LAK on r2SCAN geometries run on underdense amorphous InGaZnO4 of density 5.53 g/cm³, O atom (bonded to 2 In and 2 Zn at 2.02 to 2.19 Å), quenched structure 7, no defects (remark: such values missed their lab check; a learned potential made the glass) finished: ¹⁷O C_Q = 1.49 MHz
transition-state theory on HSE06-D3(BJ)//r2SCAN+rVV10 run on otherwise H-covered Ge(001)-2×1, reaction Si3H8(g) → Si2H5* + SiH3* (dissociative adsorption) at the two atoms of one dimer (bare Ge and bare Ge), 2.56 nm² cell (remark: r2SCAN+rVV10 missed its lab check on barriers; one fragment hasn't reached its own site) finished: log₁₀ of the rate of crossing the barrier from the gas, per free site, in s⁻¹, at p = 1 Torr and T = 300 °C = 3.7, log₁₀ of the rate of crossing the barrier from the gas, per free site, in s⁻¹, at p = 1 Torr and T = 400 °C = 3.2, log₁₀ of the rate of crossing the barrier from the gas, per free site, in s⁻¹, at p = 1 Torr and T = 500 °C = 2.8, log10 k (s⁻¹) for barrier crossing from the adsorbed state, 300 °C = 9.5, log10 k (s⁻¹) for barrier crossing from the adsorbed state, 400 °C = 9.8, log10 k (s⁻¹) for barrier crossing from the adsorbed state, 500 °C = 10.0
r2SCAN + transition-state theory with r2SCAN vibrations run on the Ni adatom on Ni/Si-terminated fluorite NiSi2(110), ideal cut (remark: this method missed its lab check on pure metals' adatoms; which defect holds an off-stoichiometry is unsure; this ideal face wouldn't be stable in equilibrium) finished: log10 of the surface mass-transport diffusivity δD (cm³/s) at 100 °C along [-110], stoichiometric crystal = -45.5, log10 of the surface mass-transport diffusivity δD (cm³/s) at 300 °C along [-110], stoichiometric crystal = -32.5, log10 of the surface mass-transport diffusivity δD (cm³/s) at 400 °C along [-110], stoichiometric crystal = -28.8
ωB97M-V//r2SCAN+rVV10 run on CF4 adsorbed on hydroxylated monoclinic ZrO2(-111) with 4.5 × 10¹⁴ bridging OH per cm², molecular adsorption, coverage 0.75 nm⁻² (remark: not checked against measurements) finished: adsorption energy E_ads (negative = exothermic) = -0.37 eV
r2SCAN run on Co-site S at the commensurate CoAl(110)/3C-SiC(111) heterointerface, Si-terminated on the SiC side, substituting on the most compressed Co site, one solute atom per 0.90 nm², matched at 8:11 surface cells, rotated by 12.4°, SiC strained by 3.1% and -3.3% (remark: not checked against measurements; an idealized interface, with no sites tried inside the SiC; the host has moments that may be an artifact; the interface was relaxed in a higher electronic state) finished: bulk-to-segregation-site energy difference for the solute, substitutional in bulk CoAl as reference (negative = exothermic segregation) = -0.78 eV
LDA run on monoclinic (P21/c) ZrO2 with Ti on 12.5% of the cation sites, stress-free, one quasi-random Zr28Ti4O64 cell (remark: not checked against measurements) finished: shortest cell edge in the pseudocubic setting = 5.041 Å, median of the three pseudocubic lattice parameters = 5.144 Å, longest pseudocubic lattice constant = 5.210 Å
HSE06 ΔSCF on r2SCAN+rVV10 geometries run on (101) surface of α-cristobalite SiO2 with a single-silanol density of 4.9 nm⁻², O atom (in C6H20HfN3O3Zr; bonded to Zr and Hf) of the adsorbed product of the step Zr-O-H* + Hf(NMe2)4 → Zr-O-Hf(NMe2)3* + HNMe2 (earlier: ZrCl4 binds at O-H and loses Cl as HCl, then H2O replaces the grafted group's Cl with OH, releasing HCl (three times)), θ = 0.61 nm⁻² (remark: not checked against measurements; the product may have lower forms) finished: ΔE_B(O 1s) relative to O bound to 2 H in H2O(g) = -4.34 eV
scalar-relativistic r2SCAN run on an isolated pair of neutral Cr and Hf atoms, lowest electronic state found, the interaction energy over the bare nuclei's repulsion (remark: not checked against measurements) finished: screening function at an interatomic distance of 0.7 Å = 0.0180, screening function at an interatomic distance of 0.8 Å = 0.0115, screening function at an interatomic distance of 0.9 Å = 0.00738
scalar-relativistic LDA run on an isolated pair of neutral Ar and Fe atoms, lowest electronic state found, head-on collision, by centre-of-mass energy (remark: not checked against measurements) finished: apsis of the collision at 1000 eV = 0.4822 Å, apsis of the collision at 3000 eV = 0.3236 Å
CCSD(T)//ωB97X-D3(BJ) run on gas-phase dissociative ionization e⁻ + Si(OMe)4 → Si(OMe)3⁺ + OCH3 + 2 e⁻ (remark: not checked against measurements) finished: thermochemical reaction threshold ΔE(0 K) = 11.45 eV
r2SCAN + T-matrix run on corundum (Al2O3), Cu at an interstitial site (Cu_i), net charge +1 e (remark: not checked against measurements; the defect's scattering is probably a little low; a weak resonance can come from the cell's size; rough, as an atom is too loosely held to be harmonic) finished: phonon-scattering resonance frequency f_res = 1.8 THz
DD-RSH-CAM run on sinoite (Si2ON2), H atom occupying a N lattice site (H_N) finished: nearest-neighbour H–Si distance, charge state +2 = 1.66 Å, displacement of H from the lattice site in charge state +2 = 0.36 Å, nearest-neighbour H–Si distance, charge state 0 = 1.44 Å, displacement of H from the lattice site in charge state 0 = 1.10 Å, nearest-neighbour H–Si distance, charge state -2 = 1.80 Å, displacement of H from the lattice site in charge state -2 = 1.37 Å
r2SCAN+rVV10 run on wurtzite AlN with Ca on 33.3% of the cation sites and V on 16.7% of the cation sites, stress-free, one quasi-random Al24Ca16V8N48 cell finished: Al effective coordination number = 3.6, average first-shell bond length of Al = 1.897 Å, V effective coordination number = 3.7, average first-shell bond length of V = 1.810 Å, Ca effective coordination number = 3.9, average first-shell bond length of Ca = 2.298 Å
r2SCAN run on amorphous indium gallium zinc oxide with an atomic ratio of In:Ga:Zn = 4:1:1, In atom (bonded to 5 O; 3.29 Å from the defect) at an O vacancy holding one H (charge +1; as H on metal; the missing O was bonded to 2 In and 1 Ga; nearest metals In at 2.0 Å, In at 2.2 Å, Ga at 2.9 Å, In at 3.3 Å and In at 3.9 Å) (remark: not checked against measurements; a learned potential made the glass; includes a lasting rearrangement of the glass; without the cell's charged background, about 0.2 eV higher per unit of positive charge; with the core hole its sign may differ) finished: In 1s binding energy shift in the initial-state approximation, relative to the In mean in the pristine film = -0.16 eV, initial-state chemical shift of the In 1s XPS binding energy from the same atom's defect-free value = -0.01 eV
ωB97M-V without VV10//ωB97X-D3(BJ) run on gaseous Si(OEt)4, name: tetraethoxysilane (TEOS) finished: molecular dipole moment = 0.02 D
RPBE run on single Mo adatom on the Co(0001) surface alloy with 25 at.% Ga in the outermost layer (remark: the added element's arrangement is assumed) finished: distance to the closest Co atom at the energetically most favorable site = 2.23 Å, perpendicular height over the clean surface's highest atom, in the most favorable site = 1.28 Å, Bader partial charge at the energetically preferred site = 0.35 e, size of the adatom's Hirshfeld spin moment at its lowest-energy binding site = 0.66 μB